Within r2SCAN meta-GGA, WMo3N6 (P-62m) is found to have a net magnetic moment μ of 0.00 Bohr magnetons per atom.

Within r2SCAN meta-GGA, BaIn2ZrSe6 (P-1) is found to have a net magnetic moment μ of 0.00 Bohr magnetons per atom.

Cu4TaO4 (P1) was studied in r2SCAN meta-GGA, where its net magnetic moment μ equals 0.00 Bohr magnetons per atom.

Ni4RhTaO8 (Immm) was studied in r²SCAN+U, where its net magnetic moment μ equals 0.00 Bohr magnetons per atom.

Nb5VS8 (Pbam) was studied in r2SCAN meta-GGA, where its net magnetic moment μ equals 0.00 Bohr magnetons per atom.

Within r²SCAN+D4, V7Se8 (P-3m1) (remark: the magnetic order is undecided) is found to have a net magnetic moment μ of 0.18 Bohr magnetons per atom.

Within r2SCAN meta-GGA, RbNiO2 (Cmce) is found to have a net magnetic moment μ of 0.00 Bohr magnetons per atom.

Within r2SCAN meta-GGA, Ca2RhSi (Pmc2_1) is found to have a net magnetic moment μ of 0.00 Bohr magnetons per atom.

Within r²SCAN+U, BaSrTiF6 (Aea2) (remark: the magnetic order is undecided) is found to have a net magnetic moment μ of 0.22 Bohr magnetons per atom.

Na3FeAs2 (Ibam) was studied in r²SCANh, where its net magnetic moment μ equals 0.00 Bohr magnetons per atom.

AgZnBSe3 (C222_1) was studied in r²SCAN+rVV10, where its net magnetic moment μ equals 0.00 Bohr magnetons per atom.

HfCo2 (P6_3/mmc) was studied in r2SCAN meta-GGA, where its net magnetic moment μ equals 0.76 Bohr magnetons per atom.

Within r2SCAN meta-GGA, Sr3YScAs4 (P2_1/m) is found to have a net magnetic moment μ of 0.00 Bohr magnetons per atom.

Within r²SCAN+U, NiCl2 (nickel dichloride) (Pbcn) is found to have a net magnetic moment μ of 0.00 Bohr magnetons per atom.

Within r²SCAN+rVV10, Ge5C2F2 (P21/m) is found to have a net magnetic moment μ of 0.00 Bohr magnetons per atom.

Within r2SCAN meta-GGA, ordered Cd0.75Zn0.25O (R-3m) is found to have a net magnetic moment μ of 0.00 Bohr magnetons per atom.

Within r2SCAN meta-GGA, Mn2HfSe4 (Cmmm) is found to have a net magnetic moment μ of 0.00 Bohr magnetons per atom.

Within r²SCAN+rVV10, Ho2Te5O13 (P-1) (remark: 4f moments left out) is found to have a net magnetic moment μ of 0.00 Bohr magnetons per atom.

Within r2SCAN meta-GGA, Fe4Al3Ge (I4/mmm) is found to have a net magnetic moment μ of 0.00 Bohr magnetons per atom.

Within r2SCAN meta-GGA, ReCoCu2AuGe (P4/nmm) (remark: the magnetic order is undecided) is found to have a net magnetic moment μ of 0.16 Bohr magnetons per atom.

Mn2NiCuSb2 (F-43m) was studied in r2SCAN meta-GGA, where its net magnetic moment μ equals 1.50 Bohr magnetons per atom.

Ba2La4Al3Ti2WO18 (P1) was studied in HSE06 hybrid DFT (remark: the magnetic order is undecided), where its net magnetic moment μ equals 0.00 Bohr magnetons per atom.

CoSbF6 (P-3) was studied in r²SCAN+U+rVV10, where its net magnetic moment μ equals 0.00 Bohr magnetons per atom.

MgAl2SiO6 (C2) was studied in r2SCAN meta-GGA, where its net magnetic moment μ equals 0.00 Bohr magnetons per atom.

Cr3FeNiSiC (F-43m) was studied in r2SCAN meta-GGA (remark: the magnetic order is undecided), where its net magnetic moment μ equals 0.21 Bohr magnetons per atom.

Within r2SCAN meta-GGA, Zr2CuSi (P2_1/c) is found to have a net magnetic moment μ of 0.00 Bohr magnetons per atom.

Within r²SCAN+rVV10, FeBSe3 (Pnnm) is found to have a net magnetic moment μ of 0.00 Bohr magnetons per atom.

Cu4SnO4 (Pcca) was studied in r²SCAN+rVV10, where its net magnetic moment μ equals 0.00 Bohr magnetons per atom.

Within r²SCAN+rVV10, NbCo3P2 (Pmn21) is found to have a net magnetic moment μ of 0.45 Bohr magnetons per atom.

Within r2SCAN meta-GGA, Ta2PtSn3 (Pmma) (remark: the magnetic order is undecided) is found to have a net magnetic moment μ of 0.02 Bohr magnetons per atom.

Within r2SCAN meta-GGA, Mn4Ni3As4 (P-43m) is found to have a net magnetic moment μ of 1.47 Bohr magnetons per atom.

Within r²SCAN+rVV10, pyrite-type osmium diselenide is found to have a net magnetic moment μ of 0.00 Bohr magnetons per atom.